crystal; symmetry; theory; cell volume per atom [Å³/atom]
MnPd6Tl intermetallic; I4mm; DFT (r2SCAN); 15.8